DFT results

When an F atom (in a molecule with no bond to the surface; bonded to C; one of 6 alike) of intact adsorbed hexafluoroacetylacetone (enol) on (101)-oriented α-cristobalite SiO2 with a single-silanol surface concentration of 4.9 × 10¹⁴ cm⁻² (coverage 0.61 × 10¹⁴ cm⁻²) is calculated with r2SCAN ΔSCF on r2SCAN+rVV10 geometries (remark: its lab check passed, but had no case like this), the F 1s binding energy (referenced to the vacuum level of the adsorbate-free surface, calibrated to one measured line) is 694.49 eV.
We ran r2SCAN ΔSCF on r2SCAN+rVV10 geometries on an F atom (in F5Mo; bonded to Mo) of the adsorbed product of the step MoF6 → MoF5* + F* on Ru(0001) (clean surface) (coverage 0.99 × 10¹⁴ cm⁻²) (remark: its lab check passed, but had no case like this; the product may have lower forms) and found that its F 1s core-level binding energy relative to E_F (calibrated against one experimental peak) is 683.87 eV.
When an F atom (bonded to Si of the surface) of reacted hexafluorobutadiene (split into C4F5 (on N) and F (on Si)) on amorphous Si3N4 with NH2 and NH surface densities of 4.3 and 4.3 nm⁻², respectively (coverage 0.86 × 10¹⁴ cm⁻²) is calculated with r2SCAN ΔSCF on r2SCAN+rVV10 geometries (remark: its lab check passed, but had no case like this; one small patch, and a learned potential made the glass; the surface is metastable, as it has a lower form; other products may be lower), the F 1s binding energy (referenced to the vacuum level of the adsorbate-free surface, calibrated to one measured line) is 689.70 eV.
When an F atom (bonded to Mo, and to Ni of the surface) of intact adsorbed MoF6 on bare NiSi(010), in the setting Pnma, whose b is the shortest axis (coverage 0.89 per nm²) is calculated with PBEsol ΔSCF on r2SCAN+rVV10 geometries (remark: its lab check passed, but had no case like this; the thin slab distorts; the surface is metastable, as it has a lower form; partly dissociated, with a bond stretched by over 18%; at best metastable, as a reacted form is lower), the F 1s core-level binding energy relative to E_F (calibrated against one experimental peak) is 684.45 eV.
We ran r2SCAN ΔSCF on r2SCAN+rVV10 geometries on a surface F atom (bonded to Ga; level with the surface's top heavy atom; one of 4 alike) of fluorinated β-Ga2O3(010), with 2.9 terminal F and 8.7 bridging F per nm² (remark: its lab check passed, but had no case like this; the surface is metastable, as it has a lower form) and found that its E_B(F 1s) (E_vac = 0, calibrated to one experimental line) is 690.63 eV.
When an F atom (bonded to Ir of the surface; accepting an H bond from O) of reacted HF (split into F (on Ir) and H (on O)) on Ir(111), with a quarter layer of O in fcc hollows (2×2) (coverage 0.98 per nm²) is calculated with RPBE ΔSCF on r2SCAN+rVV10 geometries (remark: its lab check passed, but had no case like this; other products may be lower), the F 1s core-level binding energy relative to E_F (calibrated against one experimental peak) is 682.53 eV.
We ran HSE06 ΔSCF on r2SCAN+rVV10 geometries on an F atom (bonded to Cl, and to Al of the surface) of intact adsorbed ClF3 on bare α-Al2O3(0001) (coverage 0.73 per nm²) (remark: its lab check passed, but had no case like this; at best metastable, as a reacted form is lower; less sure, as electrons probably drifted into a level that the hole pulls down) and found that its F 1s binding energy (referenced to the vacuum level of the adsorbate-free surface, calibrated to one measured line) is 691.45 eV.
When an F atom (bonded to Al of the surface) of reacted CF3 (split into CF2 (on Ni) and F (on Al)) on bare, unpassivated (110) NiAl (coverage 1.08 × 10¹⁴ cm⁻²) is calculated with r2SCAN ΔSCF on r2SCAN+rVV10 geometries (remark: its lab check passed, but had no case like this; other products may be lower), the F 1s core-level binding energy relative to E_F (calibrated against one experimental peak) is 683.43 eV.
When an F atom (bonded to C, and to Si of the surface) of intact adsorbed CH3F on clean Si(100)-p(2×2) with buckled dimers (coverage 0.85 × 10¹⁴ cm⁻²) is calculated with r2SCAN ΔSCF on r2SCAN+rVV10 geometries (remark: less sure, as electrons probably drifted into a level that the hole pulls down), the F 1s binding energy (referenced to the vacuum level of the adsorbate-free surface, calibrated to one measured line) is 692.50 eV.
When an F atom (bonded to 2 Mo of the surface) of the adsorbed product of the step WF5* → WF4* + F* (earlier: WF6 dissociates at its bond to F) on bare Mo(110) (coverage 0.89 per nm²) is calculated with RPBE ΔSCF on r2SCAN+rVV10 geometries (remark: its lab check passed, but had no case like this; the product may have lower forms), the F 1s core-level binding energy relative to E_F (calibrated against one experimental peak) is 684.13 eV.
We ran r2SCAN ΔSCF on r2SCAN+rVV10 geometries on an F atom (bonded to C, and to Ti of the surface; one of 2 alike) of intact adsorbed CF3COOH on bare TiN(100) (coverage 0.86 per nm²) (remark: its lab check passed, but had no case like this; at best metastable, as a reacted form is lower) and found that its F 1s core-level binding energy relative to E_F (calibrated against one experimental peak) is 689.21 eV.
When a surface F atom (bonded to Hf; 0.5 Å below the adsorbate-free surface's top heavy atom) beside intact adsorbed acetic acid on fluorinated monoclinic HfO2(-111), with 18.3 F per nm² (coverage 0.76 per nm²) is calculated with r2SCAN ΔSCF on r2SCAN+rVV10 geometries (remark: its lab check passed, but had no case like this; the surface is metastable, as it has a lower form; a bond of the surface opens), the F 1s binding energy (referenced to the vacuum level of the adsorbate-free surface, calibrated to one measured line) is 691.16 eV.
When an added F atom (bonded to 1 Si at 1.58 Å; 5.8 Å into the amorphous SiO2 from the interface) at an O vacancy with added F (charge 0; spin moment 1 μB; 3.8 Å into the amorphous SiO2 from the interface) in a stack of SiO2/strained-Si0.75Ge0.25(001) (in-plane lattice constant of Si) is calculated with HSE06 ΔSCF (remark: atoms' shifts narrowly missed their lab check; one small model of the interface; the alloy is an ordered stand-in; the mean of any spin-split line), the F 1s core-level energy below the Si0.75Ge0.25 valence band maximum, with one-point calibration to experiment is 686.68 eV.
When an added F atom (bonded to 2 Hf at 2.10 to 2.34 Å and 1 Ti at 2.17 Å; 2.1 Å into the monoclinic HfO2(010) from the electrode's outer plane) at F on O's site (2.1 Å into the monoclinic HfO2(010) from the electrode's outer plane) in a stack of MIM structure with a monoclinic HfO2(010) dielectric and TiN(001) electrodes is calculated with r2SCAN ΔSCF (remark: atoms' shifts narrowly missed their lab check; one small model of the interface; the stack has a lower, rebuilt form; includes a wider rearrangement of the stack; atoms move off their sites; the oxide's binding energies are probably too high), the F 1s core-level binding energy referenced to E_F and calibrated against one experimental peak is 686.33 eV.
We ran PBEsol ΔSCF on HSE06 geometries on an added F atom (bonded to 1 Si at 1.57 Å; 3.3 Å into the amorphous SiO2 from the interface at the Si face (0001) of 4H-SiC) at an O dangling bond (backed by one Si) with F in place of the O (charge 0; 3.3 Å into the amorphous SiO2 from the interface at the Si face (0001) of 4H-SiC) in a stack of SiO2/4H-SiC structure with polar interfaces (remark: atoms' shifts narrowly missed their lab check; one small model of the interface) and found that its F 1s core-level binding energy referenced to the VBM of 4H-SiC and calibrated against one experimental peak is 685.45 eV.
We ran HSE06 ΔSCF on r2SCAN+rVV10 geometries on an F atom (in F3Si; bonded to Si; one of 2 alike) of reacted SiF4 (split into F3Si (on Al and N) and F (on Al)) on bare, unpassivated (10-10) AlN (coverage 1.08 × 10¹⁴ cm⁻²) (remark: its lab check passed, but had no case like this; other products may be lower) and found that its F 1s binding energy (referenced to the vacuum level of the adsorbate-free surface, calibrated to one measured line) is 692.05 eV.
We ran PBEsol ΔSCF on r2SCAN+rVV10 geometries on an F atom (in F3Ge; bonded to Ge) of reacted GeF4 (split into F3Ge (on Cu) and F (on Cu)) on Cu(111) (clean surface) (coverage 1.14 × 10¹⁴ cm⁻²) (remark: its lab check passed, but had no case like this; other products may be lower) and found that its F 1s core-level binding energy relative to E_F (calibrated against one experimental peak) is 684.24 eV.
We ran HSE06 ΔSCF on r2SCAN+rVV10 geometries on an F atom (bonded to Zn of the surface) of intact adsorbed ClF3 on bare non-crystalline InGaZnO4 (coverage 0.86 × 10¹⁴ cm⁻²) (remark: its lab check passed, but had no case like this; one small patch, and a learned potential made the glass; partly dissociated, with a bond stretched by over 18%; at best metastable, as a reacted form is lower) and found that its F 1s binding energy (referenced to the vacuum level of the adsorbate-free surface, calibrated to one measured line) is 689.70 eV.